Pt5Ge2 (P4/mmm) / r2SCAN / mean atoms-in-molecules (AIM) basin volume for Pt: 17.5 Å³ / mean atoms-in-molecules (AIM) basin volume for Ge: 11.5 Å³
Pd3Mg2 (P4/mmm, #123) / r2SCAN / mean atoms-in-molecules (AIM) basin volume for Mg: 5.5 Å³ / mean atoms-in-molecules (AIM) basin volume for Pd: 22.2 Å³
NbHfCe2N5 (Cmc21, #36) / r2SCAN / mean atoms-in-molecules (AIM) basin volume for Ce: 17.2 Å³ / mean atoms-in-molecules (AIM) basin volume for Hf: 10.9 Å³ / mean atoms-in-molecules (AIM) basin volume for Nb: 10.8 Å³ / mean atoms-in-molecules (AIM) basin volume for N: 13.6 Å³
In4Pd2Dy5 (Pbam, #55) / r2SCAN / mean atoms-in-molecules (AIM) basin volume for Dy: 18.5 Å³ / mean atoms-in-molecules (AIM) basin volume for Pd: 25.0 Å³ / mean atoms-in-molecules (AIM) basin volume for In: 30.6 Å³
C12H15ClO3S (C2) / r2SCAN+rVV10 / mean atoms-in-molecules (AIM) basin volume for C: 9.4 Å³ / mean atoms-in-molecules (AIM) basin volume for H: 6.6 Å³ / mean atoms-in-molecules (AIM) basin volume for O: 15.6 Å³ / mean atoms-in-molecules (AIM) basin volume for S: 16.8 Å³ / mean atoms-in-molecules (AIM) basin volume for Cl: 29.4 Å³
HfGeMoO6 (P42nm, #102) / r2SCAN+U / mean atoms-in-molecules (AIM) basin volume for Hf: 9.8 Å³ / mean atoms-in-molecules (AIM) basin volume for Ge: 6.2 Å³ / mean atoms-in-molecules (AIM) basin volume for Mo: 10.6 Å³ / mean atoms-in-molecules (AIM) basin volume for O: 12.2 Å³
ReLiCsCl6 (P312, #149) / r2SCAN+rVV10 / mean atoms-in-molecules (AIM) basin volume for Cs: 38.5 Å³ / mean atoms-in-molecules (AIM) basin volume for Li: 3.6 Å³ / mean atoms-in-molecules (AIM) basin volume for Re: 13.3 Å³ / mean atoms-in-molecules (AIM) basin volume for Cl: 30.9 Å³
Cs8Sb2Po (Immm) / r2SCAN+rVV10 / mean atoms-in-molecules (AIM) basin volume for Cs: 42.1 Å³ / mean atoms-in-molecules (AIM) basin volume for Sb: 68.5 Å³ / mean atoms-in-molecules (AIM) basin volume for Po: 69.4 Å³